Computed values

Formula & Case & Method & Remark & Result \\
\hline
gaseous Os(OH)3 & name: trihydroxoosmium & r2SCAN-D4//ωB97X-D3(BJ) & not checked against measurements & first vertical ionization energy 7.86 eV; adiabatic IP 7.64 eV; EA_vert 0.82 eV \\
gas-phase dissociative ionization e⁻ + GaBr3(NHMe2) → GaBr2(NHMe2) + Br⁺ + 2 e⁻ & - & r2SCAN-D4//ωB97X-D3(BJ) & not checked against measurements & 0 K thermochemical threshold energy 15.65 eV \\
the reaction CH3C(C)C(C)CH* + O* → CH2C(C)C(C)CH* + OH* on Ru(10-11) & - & rev-vdW-DF2 & the barrier may be too low, as DFT didn't follow the whole path & C-H bond length in the transition state (breaking bond) 1.51 Å; hydrogen-oxygen distance in the activated complex (bond being formed) 1.13 Å; modulus of the imaginary harmonic frequency of the transition structure on a rigid slab 774 cm^-1; net QTAIM charge on the adsorbate in the transition state -2.01 e; ZPE difference between transition state and initial state -0.14 eV \\
the aqueous cleavage of the Si-N bond of Si(NH2)2-NH in the ring Si(NH2)2NH(SiH2NH) (a cluster model of silicon nitride) by F⁻ & 3 further explicit waters, etchant at 1 mol/L, associative path & r2SCAN-D4/SMD//B3LYP-D4 & this method missed its lab check; ωB97M-V's Si-N barriers are far below those from measured etch rates & Gibbs free energy barrier at 25 °C (largest rise from the reactants or any preceding minimum) 49.5 kJ mol⁻¹; log10 of the Eyring rate constant per bond (s⁻¹) at 25 °C and 1 M etchant 4.1 \\
gas-phase dissociative electron attachment e⁻ + MnCp(OH) → MnCp + OH⁻ & - & ωB97M-V//ωB97X-D3(BJ) & not checked against measurements & 0 K thermochemical threshold energy 2.55 eV \\
a free-standing (001) film of 6 cation layers cut from polar orthorhombic (Pca21) HfO2 & polar axis c, 1×2 cell, with 2 × (OH⁻ added on the positive face and H⁺ added on the negative face), doped with 1 Ca for Hf and 1 O vacancy per 52 Å² cell, dopants in the outermost cation layer at the polarization's positive face & r2SCAN+rVV10 & this method missed its lab check & segregation energy from the film's middle (negative if favorable) -0.560 eV per Ca \\
a stack of HfO2 on GaAs(110) & interface 2, the lower (110) face of GaAs against HfO2 & HISS & one small model of the interface; the same calculation in HSE06 missed its lab check & valence band offset, E$_{VBM}$(GaAs) − E$_{VBM}$(a-HfO$_2$) 3.52 eV; conduction-band discontinuity ΔE$_c$, amorphous HfO$_2$ minus GaAs 1.22 eV \\
fcc iridium (111) junction containing 15.6 oxygen atoms per square nanometre at the interface & bottom layer first, close-packed rows kept parallel, leads in twinned orientation & r²SCAN & an idealized interface; a lower structure may exist & ⟨q$_{Bader}$⟩ of interlayer O -0.84 e; minimum O-Ir distance 1.98 Å \\